{"compound": "AgAuIn2O4", "space_group": "P-6m2", "method": "DFT (r2SCAN)", "Ag 4d PDOS at EF (states/eV/Ag atom)": 0.002, "Au 5d PDOS at EF (states/eV/Au atom)": 0.11, "In 5s PDOS at EF (states/eV/In atom)": 0.002, "In 5p PDOS at EF (states/eV/In atom)": 0.00, "O 2p PDOS at EF (states/eV/O atom)": 0.008}